Simulation summary

crystal & symmetry & case & functional & result & measured \\
\hline
strontium gold oxide (Sr$_{4}$Au$_{2}$O) & P2$_{1}$/m & - & DFT (PBEsol) & volume per atom 31 Å3/atom & - \\
BeHgGe$_{2}$P$_{4}$ & Fmm2 & - & B3LYP & calculated band gap 1.4 eV & - \\
intermetallic Ni$_{2}$AgCu$_{5}$ & C2/m & - & HSE03 & density of states N(E) averaged over approximately E$_{F}$ ± 0.2 eV 0.261 states/eV per atom; spin polarization near the Fermi level -18.21 %; maximum spin magnetic moment on a single atom 0.877 μB & - \\
B$_{7}$NP$_{6}$ & I$\bar{4}$m2 & (001)-plane biaxial strain: +1.5% & DFT (PBEsol) & volume per atom 11 Å3/atom & - \\
cadmium sulfide (CdS) & R3m & - & HSE06 hybrid DFT & calculated min. direct gap 2.150 eV; directionally averaged hole effective mass (harmonic mean) 0.398 m₀ & CdS (wurtzite, P63mc): band gap 2.42 eV (at Γ); CdS (wurtzite, zincblende): hole mass 0.8 m_e (300 K) \\
intermetallic Ti$_{2}$CuAl & Pmmm & at 4 GPa & r2SCAN meta-GGA & volume per atom 15 Å3/atom & - \\
intermetallic AgInSn & P4mm & at 4 GPa & r2SCAN meta-GGA & density of states N(E) averaged over approximately E$_{F}$ ± 0.2 eV 0.390 states/eV per atom & - \\
Cs2K2ZnBi2 & R-3m & - & WC & calculated min. direct gap 0.774 eV & - \\